Simulation summary

Calculations on an O atom (bonded to 2 In and 2 Zn; 2.47 Å from the defect) at an O vacancy holding two H (charge 0; as two H on metals; the missing O was bonded to 3 In and 1 Ga; nearest metals Ga at 1.9 Å, In at 2.3 Å, In at 2.6 Å, In at 2.6 Å and Ga at 3.3 Å) in amorphous In-Ga-Zn-O (In:Ga:Zn = 2:1:2) with LAK on r²SCAN geometries (remark: such values missed their lab check; a learned potential made the glass; the sign means little, as η is near 1) yield an oxygen-17 quadrupolar coupling C_Q of 1.91 MHz.
Calculations on the bimolecular oxidative-addition reaction between RhCl(CO)2(g) and H2(g) producing RhH2Cl(CO)2(g) with ωB97X-D3(BJ) yield a q_Hirshfeld(Rh) in the first reactant of 0.27 e, a bond length r(H–H) for the reacting bond of reactant 2 of 0.76 angstrom and a MBO of the reacting H–H bond in reactant 2 of 1.00.